Simulation summary

WTi<sub>2</sub>O<sub>6</sub> (space group P-31m, No. 162); r2SCAN meta-GGA; V/N: 10.5 Å³ per atom